According to r²SCAN molecular dynamics, the recoil ejection of CuI from the surface of initially bare Cu(111), then modified (added I: 6.1 per nm²) (kick along the outward normal to the group CuI as a whole with ligands that it shared with its neighbours, which has 9 Cu-Cu and 2 I-Cu bonds to the surface and whose Cu lies 2.22 Å below the highest atom, 0.66 nm² cell at 0 K, one trajectory after a recoil of 5.973 eV) has a net rise of the CuI over the first 187.26 fs of 3.51 Å, a net rise of the CuI over the first 229.11 fs of 4.07 Å, a net rise of the CuI over the first 264.98 fs of 4.51 Å, a net rise of the CuI over the first 312.81 fs of 5.04 Å, a net rise of the CuI over the first 366.62 fs of 5.53 Å and a net rise of the CuI over the first 438.37 fs of 6.00 Å.